SnAsSe₃ in R3m, two-dimensional (2D) nanosheet, 1L by rev-vdW-DF2 => electronic DOS in a window of about ±0.2 eV centered on the Fermi energy 0.540 states/eV per atom